diamond(111) face saturated with one H per topmost C atom, Cl atom (in ClMoO2; bonded to Mo) of the adsorbed product of the step C-H* + MoO2Cl2 → C-MoO2Cl* + HCl, adsorbed at an areal density of 1.14/nm²
functional: r²SCAN+rVV10
remark: the product may have lower forms
internuclear distance of the chlorine-molybdenum bond: 2.29 Å
height above the topmost non-hydrogen atom of the adsorbate-free surface: 3.4 Å